The reaction O-H* + MoCl5 → O-MoCl4* + HCl at a full inhibitor layer of bis(dimethylamino)dimethylsilane (bound by SiMe2(NMe2)2 + H* → SiC4H12N* + C2H7N; 0.7 per nm²) on methylated a-SiO$_{2}$ (SiOCH model) with 2.8 Si-CH$_{3}$ and 1.4 OH per nm² (1.45 nm² cell, gas at 10 Pa) was studied in transition-state theory on HSE06-D3(BJ)//r2SCAN+rVV10 (remark: not checked against measurements; its electronic state is in doubt; one patch of a glass that a learned potential made; the adsorbed precursor is ionized, so this holds only at about one per cell; the slab may have a lower form; with estimated vibrations), where its log₁₀ of the net reaction rate per surface site (s⁻¹) at 250 °C, side reactions ignored equals -16.6, its log₁₀ of the net reaction rate per surface site (s⁻¹) at 400 °C, side reactions ignored equals -13.2 and its log₁₀ of the net reaction rate per surface site (s⁻¹) at 550 °C, side reactions ignored equals -10.9.